DFT results

With DFT-r2SCAN, we obtain for SrCu2O3 (Cmmm) a density of 5.51 g/cm³, an energy above competing phases of 8 meV/atom and a cohesive energy of 4.56 eV/atom.
As measured, KO2 (I4/mmm) has a density of 2.14 g/cm³ (calculated from lattice constants, X-ray). Calculations on KO2 (Immm) with DFT-r2SCAN yield a density of 2.34 g/cm³, an energy above competing phases of -63 meV/atom and a cohesive energy of 3.12 eV/atom.
Experimentally, BAsO4 (I-4) has a density of 3.64 g/cm³ (tetragonal, 298 K). With DFT-r2SCAN, we obtain for cristobalite-type BAsO4 (I-4) a density of 3.63 g/cm³, an energy above competing phases of -60 meV/atom and a cohesive energy of 5.23 eV/atom.
With r²SCAN+U, we obtain for cobalt gallate (P4122) a density of 6.07 g/cm³ and an energy above competing phases of 14 meV/atom.
Calculations on Cs3Mg2Cl7 (I4/mmm) with DFT-r2SCAN yield a density of 3.28 g/cm³, an energy above competing phases of 10 meV/atom and a cohesive energy of 3.48 eV/atom.
Calculations on Li2CaAl2Si2 (R-3m) with DFT-r2SCAN yield a density of 2.16 g/cm³, an energy above competing phases of 8 meV/atom, a cohesive energy of 3.46 eV/atom and a states at Fermi level of 0.15 per eV per atom.
When NaSbO3 (brizziite, R-3) is measured, the density is 4.95 g/cm³ (calculated from X-ray cell). With DFT-r2SCAN, we obtain for orthorhombic perovskite sodium metaantimonate a density of 5.67 g/cm³, an energy above competing phases of 49 meV/atom and a cohesive energy of 4.17 eV/atom.
Calculations on Cu2CoO4 (C2/m) with DFT-r2SCAN yield a density of 6.20 g/cm³, an energy above competing phases of 163 meV/atom, a cohesive energy of 4.18 eV/atom and a states at Fermi level of 0.24 per eV per atom.
Experiment gives SrI2 (Pbca) a density of 4549 kg/m³, or 4.549 g/cm³ (298 K) and a cohesive energy of 225.5 kcal/mol, or 3.26 eV per atom (experimental atomization energy per formula unit). Calculations on strontium diiodide (Pnma) with DFT-r2SCAN yield a density of 4.30 g/cm³, an energy above competing phases of -693 meV/atom and a cohesive energy of 3.39 eV/atom.
With r²SCAN+U, we obtain for Na3Ni2O5 (P-1) a density of 4.47 g/cm³ and an energy above competing phases of 23 meV/atom.
Calculations on tetragonal spinel CuRh2O4 with DFT-r2SCAN yield a density of 7.27 g/cm³, an energy above competing phases of 19 meV/atom, a cohesive energy of 4.59 eV/atom and a states at Fermi level of 0.33 per eV per atom.
With r²SCAN+U, we obtain for BaNd2NiO5 (Immm) a density of 7.00 g/cm³ and an energy above competing phases of -9 meV/atom.
Measurements on SnSe (Pnma) find a cohesive energy of 619 kJ/mol (heats of formation). Measurements on SnSe (orthorhombic, Pnma) find a density of 6.18 g/cm³. Calculations on NaCl-type tin(II) selenide with r²SCAN+rVV10 yield a density of 6.12 g/cm³, an energy above competing phases of 38 meV/atom, a cohesive energy of 3.50 eV/atom and a states at Fermi level of 0.01 per eV per atom.
With r²SCAN+U, we obtain for Mn2V3O8 (P63) a density of 4.49 g/cm³ and an energy above competing phases of 38 meV/atom.
Calculations on Ta3Ga2N (P4132) with DFT-r2SCAN yield a density of 13.60 g/cm³, an energy above competing phases of 52 meV/atom, a cohesive energy of 6.34 eV/atom and a states at Fermi level of 0.26 per eV per atom.
Calculations on Cs3AuSn4 (Pmmn) with DFT-r2SCAN yield a density of 5.06 g/cm³, an energy above competing phases of -45 meV/atom and a cohesive energy of 2.72 eV/atom.
With DFT-r2SCAN, we obtain for Mn3FeGe2 (Amm2) a density of 7.30 g/cm³, an energy above competing phases of 81 meV/atom, a cohesive energy of 3.77 eV/atom and a states at Fermi level of 0.43 per eV per atom.
With r²SCAN+U, we obtain for YCu3Cr4O12 (Im-3) a density of 5.90 g/cm³, an energy above competing phases of 7 meV/atom and a states at Fermi level of 0.15 per eV per atom.
Calculations on CuNi3O6 (P-1) with DFT-r2SCAN yield a density of 5.46 g/cm³, an energy above competing phases of 27 meV/atom, a cohesive energy of 4.44 eV/atom and a states at Fermi level of 0.16 per eV per atom.
With DFT-r2SCAN, we obtain for SrNi2P4 (Fddd) a density of 4.68 g/cm³, an energy above competing phases of -27 meV/atom, a cohesive energy of 4.25 eV/atom and a states at Fermi level of 0.34 per eV per atom.
Calculations on Hf2TiN3 (P-3m1) with DFT-r2SCAN yield a density of 11.30 g/cm³, an energy above competing phases of 43 meV/atom, a cohesive energy of 7.18 eV/atom and a states at Fermi level of 0.34 per eV per atom.
Calculations on Sr5V3O13 (P63/m) with r²SCAN+U yield a density of 4.06 g/cm³ and an energy above competing phases of 20 meV/atom.
In experiments on V3O7 (C2/c), the density is 3.58 g/cm³. Calculations on trivanadium heptaoxide (C2/c) with r²SCAN+U yield a density of 3.59 g/cm³ and an energy above competing phases of 1 meV/atom.
In experiments on CuNb2O6 (phase not stated), the density is 5.6 g/cm³. Calculations on columbite copper(II) niobate with r²SCAN+U yield a density of 5.63 g/cm³ and an energy above competing phases of -3 meV/atom.
With DFT-r2SCAN, we obtain for MgNi2O3 (Immm) a density of 5.75 g/cm³ and an energy above competing phases of 9 meV/atom.
With DFT-r2SCAN, we obtain for ZrTa3C4 (I4/mmm) a density of 12.30 g/cm³, an energy above competing phases of 17 meV/atom, a cohesive energy of 8.28 eV/atom and a states at Fermi level of 0.29 per eV per atom.
Calculations on Li6AgCd2 (R-3m) with DFT-r2SCAN yield a density of 3.97 g/cm³, an energy above competing phases of 8 meV/atom, a cohesive energy of 1.79 eV/atom and a states at Fermi level of 0.41 per eV per atom.
As measured, MnWO4 (P2/c) has a density of 7.228 g/cm³ (wolframite, 298 K, X-ray diffraction). With r²SCAN+U, we obtain for manganese(II) tungstate (P2/c) a density of 7.22 g/cm³ and an energy above competing phases of -96 meV/atom.
Calculations on NaAl3Si3O11 (P21/c) with DFT-r2SCAN yield a density of 2.66 g/cm³, an energy above competing phases of 40 meV/atom and a cohesive energy of 6.23 eV/atom.
Calculations on K2ZrGe2O7 (C2/c) with DFT-r2SCAN yield a density of 4.07 g/cm³, an energy above competing phases of -41 meV/atom and a cohesive energy of 5.32 eV/atom.
Calculations on LaMn4Si2 (Cmmm) with DFT-r2SCAN yield a density of 5.54 g/cm³, an energy above competing phases of 41 meV/atom, a cohesive energy of 4.15 eV/atom and a states at Fermi level of 0.53 per eV per atom.
As measured, Y3Ga5O12 (Ia-3d) has a density of 5.79 g/cm³ (garnet, single crystal, 298 K). Calculations on yttrium gallium garnet (YGG) with DFT-r2SCAN yield a density of 5.79 g/cm³, an energy above competing phases of -49 meV/atom and a cohesive energy of 5.85 eV/atom.